DFT results

Compound; System; Method; Remark; Thermochemical threshold at 0 K [eV]
polar dissociation of an isolated ZnCl2(AsH3) molecule to ZnCl(AsH3)⁺ and Cl⁻ by electron impact; -; r2SCAN-D4//ωB97X-D3(BJ); not checked against measurements; 7.27
dissociative ionization of gaseous TeH by electron impact to give Te + H⁺ + 2 e⁻; -; CCSD(T)//ωB97X-D3(BJ); not checked against measurements; 16.30
fragmentation of gaseous NbF4(NCO) into NbF4 and NCO⁻ upon electron capture; -; B2GP-PLYP-D3(BJ)//ωB97X-D3(BJ); not checked against measurements; 0.42
polar dissociation of an isolated CoHF molecule to CoH⁺ and F⁻ by electron impact; -; CCSD(T)//ωB97X-D3(BJ); not checked against measurements; 9.74
electron ionization of gaseous BCl(OH) with neutral loss of BCl to leave OH⁺ and 2 free electrons; -; CCSD(T)//ωB97X-D3(BJ); not checked against measurements; 17.40
gas-phase dissociative ionization e⁻ + ZrCl4(thf) → ZrCl4 + THF⁺ + 2 e⁻; thf: tetrahydrofuran; PBE0-D3(BJ)//ωB97X-D3(BJ); not checked against measurements; 9.93
gas-phase dissociative ionization e⁻ + SnCl4(NHMe2) → SnCl3(NHMe2)⁺ + Cl + 2 e⁻; -; ωB97M-V//ωB97X-D3(BJ); not checked against measurements; 10.07
gas-phase dissociative ionization e⁻ + WF6(NHMe2) → WF5(NHMe2) + F⁺ + 2 e⁻; -; B2GP-PLYP-D3(BJ)//ωB97X-D3(BJ); not checked against measurements; 21.25
gas-phase dissociative ionization e⁻ + phenol → C6H5O⁺ (SMILES Oc1[c]cccc1) + H + 2 e⁻; -; CCSD(T)//ωB97X-D3(BJ); -; 13.41
gas-phase dissociative electron attachment e⁻ + SnCpMe3 → SnMe3 + Cp⁻; -; B2GP-PLYP-D3(BJ)//ωB97X-D3(BJ); not checked against measurements; 0.73
gas-phase dissociative electron attachment e⁻ + InHMeCl → InMeCl + H⁻; -; ωB97M-V//ωB97X-D3(BJ); not checked against measurements; 2.17
electron ionization of gaseous Pt(C2H4)(CO)2 with neutral loss of Pt(C2H4)(CO) to leave CO⁺ and 2 free electrons; -; r2SCAN-D4//ωB97X-D3(BJ); not checked against measurements; 15.45
gas-phase dissociative ionization e⁻ + SnH2(tBu) → SnH(tBu)⁺ + H + 2 e⁻; -; ωB97M-V//ωB97X-D3(BJ); not checked against measurements; 9.45
HfH3⁺ + Cl + 2e⁻ channel in electron ionization of gaseous HfH3Cl; -; PBE0-D3(BJ)//ωB97X-D3(BJ); not checked against measurements; 12.89
gas-phase dissociative ionization e⁻ + Ir(thd)(CO) → Ir(thd) + CO⁺ + 2 e⁻; thd: 2,2,6,6-tetramethyl-3,5-heptanedionato; B2GP-PLYP-D3(BJ)//ωB97X-D3(BJ); not checked against measurements; 17.30
the gas-phase dissociative electron attachment e⁻ + Se(OH)(OiPr) → Se(OiPr) + OH⁻; -; r2SCAN-D4//ωB97X-D3(BJ); not checked against measurements; 1.15
polar dissociation of an isolated SbHBr molecule to SbBr⁺ and H⁻ by electron impact; -; r2SCAN-D4//ωB97X-D3(BJ); not checked against measurements; 10.10
the gas-phase ion-pair formation e⁻ + WO2Me2 → WO2Me⁻ + CH3⁺ + e⁻; -; r2SCAN-D4//ωB97X-D3(BJ); not checked against measurements; 11.86
the gas-phase dissociative electron attachment e⁻ + IrOBr → IrO + Br⁻; -; B2GP-PLYP-D3(BJ)//ωB97X-D3(BJ); "not checked against measurements; a ground state's spin is unsure"; 0.46
gas-phase dissociative ionization e⁻ + SiCl4(PMe3) → SiCl4⁺ + PMe3 + 2 e⁻; -; B2GP-PLYP-D3(BJ)//ωB97X-D3(BJ); not checked against measurements; 11.60
gas-phase dissociative electron attachment e⁻ + ZrCp(NH2)3 → Zr(NH2)3⁻ + Cp; -; r2SCAN-D4//ωB97X-D3(BJ); not checked against measurements; 3.89
gas-phase dissociative ionization e⁻ + ZnH(vinyl) → Zn(vinyl) + H⁺ + 2 e⁻; -; B2GP-PLYP-D3(BJ)//ωB97X-D3(BJ); not checked against measurements; 16.89
gas-phase dissociative ionization e⁻ + Ta(NtBu)(NEt2)2 → Ta(NEt2)2⁺ (rearranged) + NtBu + 2 e⁻; -; ωB97M-V//ωB97X-D3(BJ); "not checked against measurements; a ground state's spin is unsure; spin-contaminated"; 11.36
the gas-phase dissociative electron attachment e⁻ + Al(GeH3)Cl2 → Al(GeH3)Cl⁻ + Cl; -; B2GP-PLYP-D3(BJ)//ωB97X-D3(BJ); not checked against measurements; 3.00
the gas-phase dissociative ionization e⁻ + As(O)H2 → AsH2 + O⁺ + 2 e⁻; -; PBE0-D3(BJ)//ωB97X-D3(BJ); not checked against measurements; 17.14
gas-phase dissociative ionization e⁻ + InCl2(NMe3) → InCl(NMe3)⁺ + Cl + 2 e⁻; -; r2SCAN-D4//ωB97X-D3(BJ); not checked against measurements; 10.20
gas-phase dissociative electron attachment e⁻ + GeEtCl3 → GeCl3⁻ + C2H5; -; ωB97M-V//ωB97X-D3(BJ); not checked against measurements; -0.64
gas-phase dissociative ionization e⁻ + GeEtCl2 → GeCl2⁺ + C2H5 + 2 e⁻; -; ωB97M-V//ωB97X-D3(BJ); not checked against measurements; 11.24
gas-phase DEA pathway of Al(CF3)Cl with AlCl⁻ as the ionic fragment and CF3 as the neutral fragment; -; CCSD(T)//ωB97X-D3(BJ); not checked against measurements; 1.11
Ca(OH)(g) + e⁻ → Ca(g) + OH⁻(g); -; CCSD(T)//ωB97X-D3(BJ); not checked against measurements; 2.28
gas-phase dissociative ionization e⁻ + GeMe3(OAc) → GeMe2(OAc) + CH3⁺ + 2 e⁻; -; B2GP-PLYP-D3(BJ)//ωB97X-D3(BJ); not checked against measurements; 13.22
the gas-phase dissociative ionization e⁻ + CFBr3 → CFBr2 + Br⁺ + 2 e⁻; -; B2GP-PLYP-D3(BJ)//ωB97X-D3(BJ); this method's mean absolute error is over its lab check's limit; 14.12